First-principles data

amorphous form of Ga2O3, O atom (bonded to 3 Ga; 2.92 Å from the defect) at an O vacancy (charge +2; the missing O was bonded to 3 Ga; nearest metals Ga at 1.6 Å, Ga at 2.0 Å, Ga at 2.1 Å, Ga at 3.6 Å and Ga at 3.6 Å)
functional: DFT-r2SCAN
remark: not checked against measurements; a learned potential made the glass; includes a lasting rearrangement of the glass; without the cell's charged background, about 0.2 eV higher per unit of positive charge; with the core hole its sign may differ
initial-state chemical shift of the O 1s binding energy from its mean in the defect-free film: 0.95 eV
initial-state contribution to the O 1s binding energy shift, referenced to the same atom with no defect present: -0.09 eV

amorphous In-Ga mixed oxide with a molar In-to-Ga ratio of 2:1, O atom (bonded to 3 In and 1 Ga; 3.20 Å from the defect) at interstitial H (charge +1; as a hydroxyl; nearest metals Ga at 2.4 Å, In at 2.6 Å, Ga at 2.8 Å, Ga at 2.9 Å and In at 3.0 Å)
functional: DFT-r2SCAN
remark: not checked against measurements; a learned potential made the glass; without the cell's charged background, about 0.2 eV higher per unit of positive charge; with the core hole its sign may differ
initial-state chemical shift of the O 1s binding energy from its mean in the defect-free film: 0.49 eV
initial-state contribution to the O 1s binding energy shift, referenced to the same atom with no defect present: -0.18 eV